First-principles data

According to DFT-r2SCAN, the (112) surface of MgGaAl2 (P4/mmm) has a surface formation energy of 0.70 J m⁻².

According to DFT-r2SCAN, orthorhombic GaTh2Hf3N3(1 3 1) (Cmcm) has a surface formation energy of 1.62 J m⁻².

According to DFT-r2SCAN, the (211) surface of Hg6Ga2Se9 (P-4n2) has a surface formation energy of 0.31 J m⁻².

At the DFT-PBEsol level, the (001) surface of Zr6AgAu2 (Fmmm) shows a surface formation energy of 1.59 J m⁻².

According to r2SCAN+rVV10, cubic Ba3PbSe4(3 1 0) (Pm-3m) has a surface formation energy of 0.51 J m⁻².

At the DFT-r2SCAN level, orthorhombic Ir3Si4(0 1 0) (Pnma) shows a surface formation energy of 1.72 J m⁻².

At the DFT-r2SCAN level, the (001) surface of Ca3Sn2O7 (Pnma) shows a surface formation energy of 1.21 J m⁻².

At the DFT-r2SCAN level, tetragonal FeRh(1 1 0) (P4/nmm) shows a surface formation energy of 2.23 J m⁻².

According to DFT-r2SCAN, the (110) surface of PdAl2 (Fm-3m) has a surface formation energy of 1.39 J m⁻².

According to DFT-r2SCAN, cubic OsGe(1 1 1) (P213) (remark: may be polar) has a surface formation energy of 1.89 J m⁻².

According to DFT-r2SCAN, tetragonal Sr3Ru4O12(1 0 1) (I4/mmm) has a surface formation energy of 1.24 J m⁻².

According to DFT-r2SCAN, the (11-1) surface of Ag2Se (P21/c) has a surface formation energy of 0.29 J m⁻².

At the DFT-r2SCAN level, tetragonal ordered ZnSn0.5Si0.5P2(2 1 1) (I-4) shows a surface formation energy of 0.94 J m⁻².

According to DFT-r2SCAN, the (051) surface of NbPt2 (Immm) has a surface formation energy of 2.42 J m⁻².

According to DFT-r2SCAN, the (103) surface of YFeNiSi2 (I-4m2) has a surface formation energy of 1.59 J m⁻².

According to r2SCAN+rVV10, orthorhombic Rb2CoSe2(1 0 0) (Ibam) has a surface formation energy of 0.34 J m⁻².

At the DFT-r2SCAN level, L21 Cu2TiIn(2 2 1) shows a surface formation energy of 1.64 J m⁻².

At the DFT-r2SCAN level, orthorhombic CaIrIn4(0 0 1) (Pmma) shows a surface formation energy of 0.93 J m⁻².

According to DFT-r2SCAN, trigonal PdPtCu(0001) (P3m1) has a surface formation energy of 1.26 J m⁻².

According to DFT-r2SCAN, tetragonal GaTiO3F(1 2 0) (P4/m) has a surface formation energy of 0.63 J m⁻².

According to r2SCAN+rVV10, trigonal BSCl(01-11) (P3m1) (remark: may be polar) has a surface formation energy of 0.46 J m⁻².

At the DFT-r2SCAN level, triclinic ZnGa3ON3(1 -1 0) (P1) shows a surface formation energy of 1.43 J m⁻².

At the r2SCAN+rVV10 level, monoclinic Cs8TlPb8Br23(1 0 -1) (Cm) shows a surface formation energy of 0.22 J m⁻².

According to DFT-r2SCAN, hexagonal VRu2Os3(0001) (P-62m) has a surface formation energy of 2.71 J m⁻².

According to DFT-r2SCAN, the (10-14) surface of Ca3SnO (R-3m) has a surface formation energy of 0.98 J m⁻².

According to r2SCAN+U, the (101) surface of CuV2O6 (P-1) has a surface formation energy of 0.52 J m⁻².

According to r2SCAN+rVV10, the (0001) surface of TlCu3S2 (P-3m1) (another cut) (remark: may be polar) has a surface formation energy of 0.57 J m⁻².

At the DFT-r2SCAN level, orthorhombic Pd3Bi(1 0 0) (Pmma) shows a surface formation energy of 0.96 J m⁻².

At the DFT-r2SCAN level, the (11-21) surface of Pt2Ge (P63/mmc) shows a surface formation energy of 1.20 J m⁻².

According to DFT-r2SCAN, triclinic AgBi2TaO4(TeO3)2(1 -1 0) (P-1) has a surface formation energy of 0.38 J m⁻².

According to DFT-r2SCAN, the (01-18) surface of Zr2BN (R-3m) has a surface formation energy of 1.79 J m⁻².

At the r2SCAN+rVV10 level, orthorhombic InVO4(1 1 1) (Pnma) shows a surface formation energy of 1.05 J m⁻².